GaSb with 10^19.62 beryllium dopant atoms per cubic centimetre, synthesized at 400 °C with the anion share set to 0.45 by HSE (33% exact exchange) defect energies in mass action (remark: an upper limit) => log10(compensating charge concentration [cm^-3]) 12
MoS$_{2}$ with 10^19 niobium dopant atoms per cubic centimetre, synthesized at 700 °C with the anion share set to 0.6 by VASP (PBEsol with hybrid band edges) (remark: an upper limit) => log10(compensating charge concentration [cm^-3]) 12
WS$_{2}$ with 10^17 tantalum dopant atoms per cubic centimetre, synthesized at 900 °C with the anion share set to 0 by HSE06 defect energies in mass action (remark: an upper limit) => log10(compensating charge concentration [cm^-3]) 12
Cu2O, doped with 10^17 cm⁻³ N, grown at 630 °C with anion share 0 by VASP (PBEsol with hybrid band edges) => log10(compensating charge concentration [cm^-3]) 17.5
Ge:Ga ([Ga] = 10^19.9 cm⁻³) grown at 850 °C by HSE (25% exact exchange in Si, 33% in Ge) defect energies with mass action (remark: an upper limit) => log10(compensating charge concentration [cm^-3]) 12
solid solution of 20 mol% GaAs in GaSb, Zn-doped at a level of 10^19.18 cm⁻³, grown under hydrogen (10^−1 bar, 550 °C, anion share 0.5) and thermally annealed at 450 °C by our DFT code (r2SCAN) (remark: an upper limit) => log10(compensating charge concentration [cm^-3]) 12
germanium–silicon with 50% silicon content, grown at 900 °C and doped with boron to 10^19.2 atoms/cm³ by VASP (PBEsol with hybrid band edges) (remark: an upper limit) => log10(compensating charge concentration [cm^-3]) 12
crystal of WSe$_{2}$ with arsenic doping of 10^19.7 per cm³, thermally annealed at 425 °C following 1100 °C growth at anion share 0.15 under hydrogen at 10^−3.5 bar by HSE06 defect energies with mass action (remark: an upper limit) => log10(compensating charge concentration [cm^-3]) 12
4H-SiC:Al ([Al] = 10^18.7 cm⁻³, growth temperature 1500 °C, anion share 1) by our DFT code (r2SCAN) (remark: an upper limit) => log10(compensating charge concentration [cm^-3]) 12
SnS–SnSe alloy (35% SnSe) doped with Na to 10^18.62 cm⁻³ and grown at 200 °C at anion share 1 by our DFT code (r2SCAN) (remark: an upper limit) => log10(compensating charge concentration [cm^-3]) 12
Si:B ([B] = 10^19.4 cm⁻³) grown at 900 °C by VASP (PBEsol with hybrid band edges) (remark: an upper limit) => log10(compensating charge concentration [cm^-3]) 12
diamond (C), doped with 10^19 cm⁻³ B, grown at 900 °C by our DFT code (r2SCAN) (remark: an upper limit) => log10(compensating charge concentration [cm^-3]) 12